First-principles data

Task: estimate the HSE result for a C–Ga defect pair (C(N)–Ga(Al)) in wurtzite AlN.
Answer: total magnetic moment in charge state +1 2 μB, total magnetic moment in charge state 0 1 μB and total magnetic moment in charge state -1 0 μB

Task: estimate the r²SCAN result for the (110) surface of MgIrPdSn (space group F-43m) (ending in MgIrPdSn over MgIrPdSn).
Answer: surface energy σ 1.0 J m⁻²